Simulation summary

Within DFT-r2SCAN, chlorine trapped by the palladium vacancy in Pd2Si (P-62m, no. 189) (lowest of the inequivalent Pd sites, Cl with 6 Pd and 5 Si neighbours, host Si atoms displaced from their lattice sites) is found to have a Cl vibrational energy ħω (lowest of three modes, frozen host lattice) of 16 meV, a ħω_2 of Cl in the frozen host (ω_1 ≤ ω_2 ≤ ω_3) of 22 meV and a highest Cl vibrational frequency ħω in the rigid-lattice approximation of 23 meV.